DFT results

| Crystal | Space group | System | Theory | Remark | Result |
|---|---|---|---|---|---|
| tetragonal SrTiO3 | I4/mcm | Os incorporated on the Ti sublattice, charge +2, spin 1, about C1 symmetry, nucleus: O with 1 Os at 1.93 Å, 1 Ti at 2.06 Å and 2 Sr at 2.74 to 2.77 Å, 1.93 Å from the atom with the most spin | hybrid DFT (HSE06) | some of the distortion may be the host's own | ¹⁷O A-tensor eigenvalue of smallest magnitude 8.72 MHz; intermediate-magnitude principal value of the ¹⁷O hyperfine tensor -10.8 MHz; principal component of A(¹⁷O) with the largest absolute value -12.1 MHz; core correction A1c to the ¹⁷O Fermi-contact hyperfine coupling 9.93 MHz |
| adsorbate-free Mo(110) | - | C atom (bonded to H, 2 C and Hf, and to Mo of the surface) of intact adsorbed HfCp(NMe2)3, surface coverage 0.89 nm⁻² | PBEsol ΔSCF on r2SCAN+rVV10 geometries | not checked against measurements; partly dissociated, with a bond stretched by over 18% | core-level C 1s binding-energy shift (relative to C bonded to H, 2 C and Hf in gaseous HfCp(NMe2)3, after adding the adsorbate-free surface's work function) -1.11 eV |
| reaction Ru(EtCp)(dmpd)* → Ru(CH3C(CH2)CHC(CH2)CH2)(EtCp)* + H* on Ru(10-15) precovered with 5.9 CO per nm² | - | 1.69 nm² cell, dmpd: 2,4-dimethylpentadienyl | RPBE//rev-vdW-DF2 | any barrier to entering the layer is left out | transition-state energy referenced to the vapour-phase reactant 0.96 eV |
| clean (110)-oriented GaSb surface | - | reaction Te(C2H5)2(g) → TeC2H5* + C2H5* (dissociative adsorption; TeC2H5 goes to the Sb atom and C2H5 to the Ga atom) at two bonded surface atoms (bare Ga and bare Sb), A = 1.58 nm² per surface cell | r2SCAN+rVV10 | this method missed its lab check on barriers | activation energy from the adsorbed state 1.65 eV; transition-state energy relative to the separated reactants 0.28 eV; reverse barrier 0.98 eV |
| α-quartz SiO2(0001) with Si–O–Si bridges closing the surface and no hydroxyls | - | surface O atom (bonded to 2 Si, and to Al of the adsorbate; 0.2 Å above the adsorbate-free surface's top heavy atom) beside intact adsorbed AlCl3, surface coverage 0.70 nm⁻² | r2SCAN on r2SCAN+rVV10 geometries | - | ground-state QTAIM charge of O -1.66 e; O Bader charge (core-hole state, incl. hole charge) -0.96 e |
| interstitial Ca in Si-rich a-SiN:H (13 at.% H) | - | for q = 0, averaged over cells with only the lowest-energy site of each counted | DD-PBE0 on r2SCAN geometries | not checked against measurements; the glass is a bond-switching model | incorporation energy relative to an isolated Ca atom -2.67 eV |
| SiCl2N(CH3)2* on ScSi(010) (Sc/Si termination, cell with c < a < b) | - | - | RPBE//rev-vdW-DF2 | the same calculation in rev-vdW-DF2 missed its lab check; some starts fell apart, so it may be short-lived | formation energy, gas references CH4, NH3, SiH4, HCl and H2 -0.58 eV |
| β-Si3N4(0001) with 6.0 NH2/nm² and 6.0 NH/nm² | - | band of the Si-N stretch of NH2 bonded to Si (3 modes per cell) at the reacting site before the step N-H* + SiPh(OMe)3 → N-SiPh(OMe)2* + MeOH, in-plane cell area of 1.5 nm² | r2SCAN+rVV10 | such values missed their lab check in r2SCAN+rVV10 | harmonic vibrational frequency (intensity-weighted average) 835 cm⁻¹; harmonic band position after H → D exchange 794 cm⁻¹ |
| bixbyite-phase In2O3 (111) surface after fluorination (3.4 × 10¹⁴ bridging F atoms/cm²) | - | surface In atom (bonded to 5 O, and to Cl of the adsorbate; 1.3 Å below the adsorbate-free surface's top heavy atom) beside reacted SiMe3Cl (split into C3H9FSi (with F from the slab, with no bond to the surface) and Cl (on In)), surface coverage 0.56 nm⁻² | r2SCAN+rVV10 | other products may be lower | shortest In–O bond 2.12 angstrom; distance from In to its farthest bonded O neighbor 2.27 angstrom; In–Cl bond length to the adsorbate 2.75 angstrom |
| amorphous In-Ga oxide (In:Ga = 1:5) | - | O atom (bonded to 1 In and 2 Ga; to 2 In and 1 Ga without the defect; 2.70 Å from the defect) at interstitial H (charge -1; as H on metal; nearest metals In at 1.8 Å, Ga at 2.5 Å, Ga at 2.7 Å, Ga at 2.9 Å and Ga at 3.0 Å) | DFT (r2SCAN) | such values missed their lab check; a learned potential made the glass; usually not the lowest form at this charge | NQCC C_Q for ¹⁷O 3.47 MHz; quadrupolar asymmetry 0.51 |
| aqueous cleavage of the Si-N bond of Si(SiH3)3-NHSiH3 (a cluster model of silicon-rich nitride) by F⁻ | - | associative pathway, 3 additional explicit waters, etchant concentration 1 mol/L | PBE0-D3(BJ)/SMD//B3LYP-D4 | this method missed its lab check; the vibrations don't confirm a saddle | G(TS3, Si-N breaking) − ΣG(isolated reactants) at 25 °C 80.9 kJ/mol |
| the product complex of the gas-phase ligand exchange BH(CH3)2 + BH3 → BH2CH3 + BH2CH3 | - | singlet | ωB97X-D3(BJ) | - | separation of the boron and carbon atoms between which the reaction forms a bond 1.58 angstrom; MBO(B–C) for the bond formed during the reaction 1.20 |
| sulfur-substituted Zn0.67Mg0.33O in the wurtzite structure at an anion-site concentration of 8.33% | - | relaxed lattice parameters and positions (zero stress), one Zn32Mg16O44S4 SQS, no configurational averaging | DFT (LDA) | not checked against measurements | static dielectric constant perpendicular to c at fixed strain 7.88; εzz (static, z ∥ c) at constant strain 8.92 |
| intermediate in the aqueous cleavage of the Si-O bond of Si(OSiH3)2(SiH3)-OSiH3 (a cluster model of silicon's native oxide) by H3PO4 | - | 3 further explicit waters, etchant at 1 mol/L, associative path; at this point: adduct | B3LYP-D4/C-PCM | - | Si–O distance to the leaving group 1.687 angstrom |
| Ta | Im-3m | Ir diffusion via vacancies, Ta-site substitutional–vacancy pair, vacancy also on the Ta site | optB86b-vdW on r2SCAN geometries | the same calculation in r2SCAN missed its lab check on differences between solutes | Q with thermal equilibrium vacancies 4.86 eV; activation energy for diffusion with a frozen-in vacancy concentration 1.67 eV |
| pristine monoclinic ZrO2(-111) | - | I atom (bonded to Zr of the surface; accepting an H bond from O) of reacted HI (split into I (on Zr) and H (on O)), surface coverage 0.75 nm⁻² | r2SCAN ΔSCF on r2SCAN+rVV10 geometries | not checked against measurements; other products may be lower | chemical shift ΔEb of the iodine 3d5/2 binding energy relative to iodine bonded to hydrogen in HI vapour -3.56 eV; initial-state contribution to the I 3d5/2 core-level shift relative to I bonded to H in gas-phase HI -1.27 eV; I 3d5/2 BE shift due to final-state effects, referenced to I bound to H in HI vapor -2.29 eV |
| interstitial H in amorphous In-Sc oxide (In:Sc = 5:1) | - | 11 sampled sites that can trap electrons, Fermi level at the conduction band minimum | HSE06 (relaxed in HSE06) | a learned potential made the glass; not checked against measurements | site fraction with stable q = +1 100 % |
| a-GaZnO (Ga:Zn = 1:5) | - | Ga atom (with a share of the trapped electrons; neighbours O at 1.92, 2.01 and 2.02 Å; nearest metal Zn at 2.70 Å; 1.53 Å from the defect) at an O vacancy holding one H (charge -1; as H on metal; the missing O was bonded to 1 Ga and 2 Zn; nearest metals Ga at 1.5 Å, Zn at 1.5 Å, Zn at 1.9 Å, Zn at 3.1 Å and Zn at 3.2 Å) | HSE06 ΔSCF on r2SCAN geometries | not checked against measurements; a learned potential made the glass; it may ionize in a larger cell; metals trap two of the electrons, and in HSE06 such forms are almost never as stable as charge +1; without the cell's charged background, about 0.2 eV higher per unit of positive charge | ΔBE(Ga 2p) relative to the Ga mean in the defect-free film -0.81 eV |
| RhAl | Pm-3m | Ti diffusion via vacancies, Rh-site substitutional–vacancy pair, vacancy also on the Rh site | PBEsol on r2SCAN geometries | the same calculation in r2SCAN missed its lab check; an upper bound | activation energy for diffusion with a frozen-in vacancy concentration 3.48 eV |
| CH3CH(CH2)O adsorbate on the Si/Ti-terminated Ti5Si3(0001) facet | - | - | optB88-vdW//rev-vdW-DF2 | the same calculation in rev-vdW-DF2 missed its lab check; the program warned about an electronic state; some starts fell apart, so it may be short-lived | E_form (ref. CH4(g), H2O(g), H2(g)) -0.05 eV |
| Ni(PF3)4 adsorbed on Al/Ni-terminated NiAl(110) precovered with 1.8 PF3 per nm² | - | 1.64 nm² cell | RPBE//rev-vdW-DF2 | the same calculation in rev-vdW-DF2 missed its lab check on clean surfaces | adsorption energy (negative values indicate binding) 0.24 eV; ΔE_ads relative to the clean surface (positive = weaker adsorption) 0.06 eV |
| dissociation of adsorbed IrCl(CO)3 into adsorbed IrCl(CO)2 and CO on the Al/Ir-terminated IrAl(110) surface bearing 5.9 Cl atoms per nm² | - | in-plane cell area 1.02 nm² | optB88-vdW//rev-vdW-DF2 | the same calculation in rev-vdW-DF2 missed its lab check on clean surfaces' barriers; the layer rearranges into a higher form than its reference, and a lower one may exist; an adsorbed state may be short-lived; the surface itself rearranges; further bonds break past the saddle | activation energy (Ea) relative to the adsorbed reactant state 0.40 eV |
| aqueous cleavage of the Si-N bond of Si(OPO(OH)2)(OH)2-NHSiH3 (a cluster model of nitride in phosphoric acid) by H3PO4 with H3O⁺ | - | 3 additional explicit water molecules, 1 M preassociated etchant, associative pathway | ωB97M-V/SMD//B3LYP-D4 | this method missed its lab check | electronic energy change on forming the reactant complex from the isolated reactants -82.0 kJ/mol; electronic energy of the first transition state (Si–O bond formation with hydrogen transfer) with respect to the isolated reactants -72.7 kJ/mol; electronic energy change on forming the intermediate adduct from the isolated reactants -115.4 kJ/mol; relative electronic energy of TS2 (Si-N scission, separated reactants as zero) -79.6 kJ/mol; E_elec(PC) rel. to isolated reactants -155.3 kJ/mol |
| zinc-blende Si0.5Ge0.5 | - | Zn incorporated on the Si sublattice, an ordered alloy, charge -1, spin 1/2, about Cs symmetry, nucleus: Ge with 4 Si at 2.40 to 2.41 Å, 3.89 Å from the atom with the most spin, mean of 2 alike | hybrid DFT (HSE06) | probably depends on the cell's size; the isotropic part lacks core polarization | ⁷³Ge isotropic HF parameter a -4.26 MHz; ⁷³Ge axial hyperfine parameter b (defined by A∥ = a + 2b) -2.12 MHz |
| a-GaZnO (Ga:Zn = 5:1) | - | O atom (bonded to 3 Ga; 3.43 Å from the defect) at an O vacancy (charge +2; the missing O was bonded to 3 Ga; nearest metals Ga at 1.8 Å, Ga at 2.4 Å, Ga at 2.6 Å, Ga at 2.9 Å and Ga at 3.3 Å) | DFT (r2SCAN) | such values missed their lab check; a learned potential made the glass; includes a lasting rearrangement of the glass | NQCC C_Q for ¹⁷O 5.19 MHz; quadrupolar asymmetry 0.49 |
| non-crystalline ZrF4 | - | top Zr atom (originally bonded to 6 F) carrying 2 Br (the surface has 2 F fewer), surface area of 1.39 nm² per cell | r2SCAN+rVV10 | one site of one small amorphous model | Bader charge of the Zr atom 2.66 e; net Bader charge of all ligands -1.05 e; displacement of the Zr atom toward the vacuum -0.08 angstrom; d_min(Zr–surface) 2.05 angstrom; number of unbroken bonds between the Zr atom and the surface 5 |
| clean h-La2O3(0001) surface | - | Si atom (in Cl3Si; bonded to 3 Cl, and to O of the surface) of reacted SiCl4 (split into Cl3Si (on La and O) and Cl (on La)), surface coverage 0.83 nm⁻² | r2SCAN ΔSCF on r2SCAN+rVV10 geometries | its lab check passed, but had no case like this; other products may be lower; a little less sure, as it converged slowly | Si 2p3/2 core ionization energy (relative to the vacuum level of the surface with no adsorbate, calibrated using one experimental peak) 108.19 eV |
| a-InZnO (In:Zn = 1:2) | - | Zn atom (neighbours O at 1.95, 1.95 and 2.01 Å; H at 1.60 Å; nearest metal Zn at 2.67 Å; 1.6 Å from the defect) at an O vacancy holding one H (charge -1; as H on metal; the missing O was bonded to 4 Zn; nearest metals Zn at 1.7 Å, Zn at 1.7 Å, Zn at 1.9 Å, Zn at 2.3 Å and Zn at 3.2 Å) | r2SCAN ΔSCF | not checked against measurements; a learned potential made the glass; it may ionize in a larger cell; metals trap two of the electrons, and in HSE06 such forms are almost never as stable as charge +1; without the cell's charged background, about 0.2 eV higher per unit of positive charge | ΔBE(Zn 2p) relative to the Zn mean in the defect-free film 0.33 eV |
| the aqueous cleavage of the Si-O bond of Si(OH)2-O in the ring Si(OH)2O(Si(OH)2O)2 (a cluster model of strained SiO2) by HF2⁻ | - | 3 further explicit waters, etchant at 1 mol/L, associative path | LC-ωPBE-D3(BJ)/SMD//B3LYP-D4 | this method missed its lab check | Gibbs free energy of the intermediate (adduct) relative to the separated reactants at 25 °C 18.1 kJ/mol |
| H interstitial near the interfaces of a HfO2/SiO2/Si(110) gate stack | - | 0.6 Å on the Si side of interface 1, the top Si(110) face under SiO2, coordinated by 1 Si at charge +1 and by 1 Si at charge -1 | HISS | one site in one model; one charge is only metastable; the same calculation in HSE06 missed its lab check | thermodynamic charge-state transition energy (+1/0) from the top of the silicon valence band 1.59 eV |
| monoclinic HfO2 | - | Al–La defect pair (Al_Hf–La_Hf), charge -1, spin 1/2, about C1 symmetry, nucleus: Hf with 7 O at 2.02 to 2.32 Å, 2.13 Å from the atom with the most spin | PBEsol on HSE06 geometries | this charge is never the stable one | ∫(ρ↑ − ρ↓) dV over the atom's Voronoi cell -0.011 electrons |
| bare TiN (100) substrate | - | surface N atom (bonded to 5 Ti, and to Ti of the adsorbate; level with the adsorbate-free surface's top heavy atom) beside intact adsorbed TiF4, surface coverage 0.86 nm⁻² | PBEsol ΔSCF on r2SCAN+rVV10 geometries | its lab check passed, but had no case like this | N 1s core-level binding energy relative to EF (calibrated against one experimental peak) 397.84 eV; N 1s BE shift from the substrate signal 0.40 eV |